Computed values

Calculations on the reaction [C2H3O2]* + HfCp2Me2 → Me* + [C2H3O2]Hf(C5H5)2Me* (HfCp2Me2 = bis(cyclopentadienyl)dimethylhafnium) at a full inhibitor layer of acetic acid (bound by AcOH → C2H3O2* + ½ H2; 7.4 per nm²), less one molecule per cell, on clean W(110) (1.48 nm² cell, gas at 10 Pa) with transition-state theory on r2SCAN+rVV10 (remark: not checked against measurements; from a constrained structure, not a true saddle; the final products' energy is unknown; with estimated vibrations) yield a log10 of the net rate per site in s⁻¹, ignoring competing reactions (150 °C) of -41.5, a log10 of the net rate per site in s⁻¹, ignoring competing reactions (250 °C) of -34.4 and a log10 of the net rate per site in s⁻¹, ignoring competing reactions (350 °C) of -29.5.
Calculations on HCl adsorbed at 4.5 nm⁻² on hydroxylated bixbyite In2O3(111) bearing 3.4 bridge-bonded OH per nm² (1.78 nm² cell) with HSE06//r2SCAN+rVV10 (remark: a rebuilt layer, which a real surface needn't reach) yield a shift of the vacuum level from the unmodified surface (against the potential deep in the slab) of 2.22 eV.
With ωB97M-V/SMD//B3LYP-D4 with 12 explicit outer waters, we obtain for aqueous C2H3N3 (singlet, protonated at ring N; ligand, in any protonation state: 1,2,3-triazole) a mean total intrinsic atomic orbital charge on the outer waters of -0.08 e.
With r2SCAN (VASP), we obtain for substitutional Sn on the P site at the (111) intrinsic stacking fault in cubic AlP [F-43m, No. 216] (charge -1) a Bader charge of Sn (on the site nearest the fault plane) of -2.0 e, a shortest Sn-Al distance (on the site nearest the fault plane) of 2.532 Å, a displacement of Sn off its site (on the site nearest the fault plane) of 0.01 Å, a Bader charge of Sn (far from the fault) of -2.0 e, a shortest Sn-Al distance (far from the fault) of 2.528 Å and a displacement of Sn off its site (far from the fault) of 0.00 Å.